Computed values

compound  functional  remark  adsorption energy from the free atom (negative if bound) [eV]
a single Mo adatom on Si(100)-(2×1), with one Cl on each dimer atom  PBEsol  the same calculation in r2SCAN+rVV10 missed its lab check on metal adatoms; the adatom is metastable, as it's lower once it enters or rearranges the surface; it lies within the top layers, so is no ordinary adatom  -4.551